Computed values

In2ZrCl6 [C2/m], (001) surface, 22.9 Å film by GGA-PBEsol (remark: doubtful: the cell may not be fully relaxed) => distance between the film's outermost nuclei 20.89 Å
BaGaSnH [No. 156], (11-20) slab, 6.8 Å slab by r²SCAN => distance between the film's outermost nuclei 6.629 Å, shortest distance between two atoms 1.629 Å
LiC2HO2 [No. 2], (010) slab, 14.1 Å slab by HSE => distance between the film's outermost nuclei 12.52 Å, shortest distance between two atoms 1.083 Å
CaZnPH [No. 166], (11-20) slab, 9.9 Å slab by r²SCAN => distance between the film's outermost nuclei 8.209 Å, shortest distance between two atoms 1.651 Å
K2NaIrH6 [Fm-3m], (110) surface, 11.3 Å film by HSE => distance between the film's outermost nuclei 10.73 Å, shortest distance between two atoms 1.641 Å
SrHOI [No. 186], (11-20) slab, 4.2 Å slab by HSE => distance between the film's outermost nuclei 3.036 Å, shortest distance between two atoms 0.959 Å
Ca3PbH2 [No. 63], (110) slab, 20.8 Å slab by r²SCAN => distance between the film's outermost nuclei 19.81 Å, shortest distance between two atoms 2.182 Å
Ag2H2F5 [No. 71], (010) slab, 7.2 Å slab by r²SCAN => distance between the film's outermost nuclei 5.435 Å, shortest distance between two atoms 0.971 Å
KSnH [No. 11], (010) slab, 13.7 Å slab by r²SCAN => distance between the film's outermost nuclei 11.49 Å, shortest distance between two atoms 1.802 Å
K2MgH3F [Immm], (100) surface, 9.9 Å film by HSE => distance between the film's outermost nuclei 8.200 Å, shortest distance between two atoms 1.930 Å
YbIn3 [Pm-3m], (111) surface, 7.9 Å film by r²SCAN (remark: doubtful) => distance between the film's outermost nuclei 5.486 Å
MgNi4Ga3 [No. 166], (10-10) slab, 4.7 Å slab by r²SCAN (remark: doubtful: the cells may differ in a second way, such as a distortion that only some of them made, so their differences needn't come from the stated change) => distance between the film's outermost nuclei 4.197 Å
Fr2PtH2 [No. 139], (100) slab, 6.6 Å slab by r²SCAN => distance between the film's outermost nuclei 4.349 Å, shortest distance between two atoms 1.660 Å
TlCrVI6 [No. 149], (11-20) slab, 3.5 Å slab by GGA-PBEsol (remark: doubtful: a label or description may not fit the structure that was computed) => distance between the film's outermost nuclei 3.959 Å
yttrium tantalate (YTaO4) [No. 31], (110) slab, 9.7 Å slab by HSE => distance between the film's outermost nuclei 9.388 Å
Mo2VO6 [P42/mnm], (001) surface, 16.6 Å film by r²SCAN (remark: doubtful: the cell's symmetry or starting geometry may have kept it from a lower structure) => distance between the film's outermost nuclei 15.71 Å, shortest distance between two atoms 1.857 Å